{"formula": "(110) Ti3NbFe2 surface", "sg": "P4/mmm, no. 123", "case": "6.2 Å film", "xc": "PBEsol", "work function Φ [eV]": 4.26}
{"formula": "Ba2AuCu", "sg": "Amm2", "case": "neutral Au vacancy, 24-atom cell, from the pure elements", "xc": "rev-vdW-DF2", "remark": "doubtful: it includes the strain energy of another functional's geometry", "formation energy E_f [eV]": 1.75}
{"formula": "Ga2NP", "sg": "Cm", "case": "neutral Ga-on-P antisite (site 2 of 2), 32-atom cell, from the pure elements", "xc": "r2SCAN+D3(BJ)", "remark": "doubtful: it includes the strain energy of another functional's geometry", "formation energy E_f [eV]": 2.47}
{"formula": "(100) β-MoGe2 surface", "sg": "I4/mmm, no. 139", "case": "6.6 Å film", "expt.": "bulk MoGe2 (phase not stated): band gap = 0 eV (metallic, no gap)", "xc": "PBEsol+DMFT", "calculated energy gap [eV]": 0.00}
{"formula": "InAlGa2As2P2", "sg": "Pm, no. 6", "xc": "WC", "calculated energy gap [eV]": 0.89}
{"formula": "Cu2SnTe3", "sg": "Cm, no. 8", "case": "silver dopant on a copper site (Ag_Cu), 1 in 10", "xc": "r²SCAN", "lattice constant a [Å]": 7.522, "cell parameter along the b axis [Å]": 13.04, "lattice parameter c [Å]": 4.391, "doped-site bond distance d_avg, averaged over the 4 nearest neighbours [Å]": 2.763, "relative change in volume per atom [%]": 1.513}
{"formula": "MgCdSn8Te10", "sg": "P4/m, no. 83", "xc": "PET-MAD-S 1.6 (machine-learned potential)", "volume [Å3/atom]": 31.5}
{"formula": "Ga6Al2As7Sb", "sg": "Pmm2", "case": "neutral As vacancy (site 2 of 4), 32-atom cell, from the pure elements", "xc": "LDA", "remark": "doubtful: it includes the strain energy of another functional's geometry", "formation energy E_f [eV]": 3.68}